Calculated properties

[optB88-vdW on rev-vdW-DF2 geometries] bare Cu(100) substrate, ordered monolayer of the carboxylic acid C9H18O2 (R-COOH → RCOO* + ½ H2, R = octyl) (remark: not checked against measurements; a small difference, which magnifies errors): ΔE per added molecule (3.94 → 4.51 molecules/nm², ΔE < 0 favorable) = -2.0 eV, ΔE per added molecule (4.51 → 5.26 molecules/nm², ΔE < 0 favorable) = -2.0 eV
[r2SCAN with semicore states] melt-quenched amorphous InGaZnO4 (quench rate 3 K/ps), Ga atom (bonded to 5 O at 1.86 to 2.08 Å), sample 7, generated by quenching, no defect introduced (remark: such values missed their lab check; a learned potential made the glass): C_Q(⁷¹Ga) = 21.9 MHz
[transition-state theory on r2SCAN+rVV10] 7 at.% F-doped silica glass (SiOF) modeled as Si36F8O68, one Cl2 molecule, at the diffusion-path bottleneck for a single cell, surrounding ring of 11 Si and 11 O, nearest atom of the undisturbed glass 1.98 Å from the centre, closest gas–glass pair Cl–F at 2.76 Å (remark: not checked against measurements; the glass is a bond-switching model; uncertain by an order of magnitude or more; a real film may be far more permeable): base-10 logarithm of the gas permeability of that cell in mol/(m·s·Pa) at 200 °C in the dilute limit = -27.8, base-10 logarithm of the gas permeability of that cell in mol/(m·s·Pa) at 400 °C in the dilute limit = -24.2, base-10 logarithm of the gas permeability of that cell in mol/(m·s·Pa) at 900 °C in the dilute limit = -20.4
[r2SCAN+rVV10] antipolar orthorhombic (Pbca) ZrO2 with Y on 6.25% of the cation sites and compensating vacancies on 1.56% of the O sites, clamped to the polar phase's (001) plane at +2% biaxial strain, in its own lowest orientation, one quasi-random Zr30Y2O63 cell: volume per cation = 34.67 Å3, mean of the two in-plane normal stresses (positive in tension) = 6.5 GPa